Computed values

Q: What does PBEsol on r²SCAN+rVV10 geometries give for La in place of Al at the 180° domain wall on (10-10) in wurtzite AlN (the zigzag inversion boundary IDB*, charge 0, one defect per 185 Å² of wall) (remark: not checked against measurements)?
A: The abs(E_domain 1 − E_domain 2) of the defect is 0.000 eV.

Q: What does HSE06 on r²SCAN+rVV10 geometries give for substitutional Ce_Hf defect at the (010) 180° domain wall of Pca2_1 Hf0.5Zr0.5O2 (with the tetragonal pattern kept and the polar layers in register, cations ordered in planes that alternate along c, charge 0, defect at (0, 0, 0) of the non-polar parent's cell, one defect per 53 Å² of wall) (remark: not checked against measurements)?
A: The abs(E_domain 1 − E_domain 2) of the defect is 0.001 eV.

Task: estimate the r²SCAN+rVV10 result for an Gd_Hf–V_O pair at the 180° domain wall lying in the (100) plane of the polar o-phase (Pca2₁) of HfO2 (with the tetragonal pattern reversed and the polar layers in register, charge +1, defect at (0, 0, 0) and (0.25, -0.25, 0.25) of the non-polar parent's cell, 3-fold O site, one defect per 51 Å² of wall) (remark: not checked against measurements; uncorrected for its images' field, which can attract the wall).
Answer: abs(E_domain 1 − E_domain 2) of the defect 0.014 eV

Task: estimate the LDA on r²SCAN+rVV10 geometries result for N in place of O at the 180° domain wall on (010) in polar orthorhombic (Pca21) ZrO2 (with the tetragonal pattern kept and the polar layers in register, charge -1, defect at (0.25, 0.75, 0.25) of the non-polar parent's cell, 3-fold O site, one defect per 54 Å² of wall) (remark: not checked against measurements; uncorrected for its images' field, which can attract the wall).
Answer: abs(E_domain 1 − E_domain 2) of the defect 0.002 eV

Task: estimate the LDA on r²SCAN+rVV10 geometries result for Si in place of Hf at the 180° domain wall on (010) in polar orthorhombic (Pca21) Hf0.5Zr0.5O2 (with the tetragonal pattern kept and the polar layers in register, cations ordered in planes that alternate along c, at -2% biaxial strain across the polar axis, charge 0, defect at (0, 0, 0) of the non-polar parent's cell, one defect per 53 Å² of wall) (remark: not checked against measurements).
Answer: abs(E_domain 1 − E_domain 2) of the defect 0.011 eV

Task: estimate the r²SCAN on r²SCAN+rVV10 geometries result for a vacancy of O at the 180° domain wall on (010) in polar orthorhombic (Pca21) HfO2 (with the tetragonal pattern kept and the polar layers in register, at -2% biaxial strain across the polar axis, charge +2, defect at (0.25, 0.75, 0.25) of the non-polar parent's cell, 3-fold O site, one defect per 52 Å² of wall) (remark: not checked against measurements; the two domains differ here, though by symmetry they shouldn't; the periodic cell distorts the wall's potential step; uncorrected for its images' field, which can attract the wall).
Answer: abs(E_domain 1 − E_domain 2) of the defect 0.024 eV